* Br3 K2 Tl1 (Immm, #71): vdW-DF2 lowest zone-center optical phonon frequency (negative if imaginary) 40.14 1/cm
* Ni6 Si1 Ti1 (P4/mmm, #123): PBEsol lowest zone-center optical phonon frequency (negative if imaginary) 153.8 1/cm
* Hf2Mn2N (Cmmm): PET-OMat-S (machine-learned potential) lowest zone-center optical phonon frequency (negative if imaginary) 106.7 1/cm
* Ag1 As4 Au1 Li2 (P1, #1): PET-MAD-S 1.6 (machine-learned potential) lowest zone-center optical phonon frequency (negative if imaginary) 37.25 1/cm
* Au1 Cu1 Fe1 Pt1 (I4̄m2, #119): MACE-MPA-0 (machine-learned potential) lowest zone-center optical phonon frequency (negative if imaginary) 84.61 1/cm
* Ga3 La1 Ru1 (I4mm, #107): PET-OMat-S (machine-learned potential) lowest zone-center optical phonon frequency (negative if imaginary) 45.00 1/cm
* Cu4 Sn1 Sr1 (F4̄3m, #216): r2SCAN lowest zone-center optical phonon frequency (negative if imaginary) 97.48 1/cm
* Ti2Ir3Ru3 (P-3m1): PBEsol lowest zone-center optical phonon frequency (negative if imaginary) 82.06 1/cm
* carbon disulfide (CS₂) (P4₂/mnm, #136), (001) in-plane biaxial strain of +2.25%, no out-of-plane cell relaxation: HSE06+D3 lowest zone-center optical phonon frequency (negative if imaginary) 32.97 1/cm
* CdScRhPt (F-43m): HSE06 lowest zone-center optical phonon frequency (negative if imaginary) 125.7 1/cm
* Nb1 P1 S2 Sr1 (P4/mmm, #123): SevenNet-l3i5 (machine-learned potential) lowest zone-center optical phonon frequency (negative if imaginary) 14.76 1/cm
* half-Heusler TiCoAs (F-43m): PET-OMat-S (machine-learned potential) lowest zone-center optical phonon frequency (negative if imaginary) 243.0 1/cm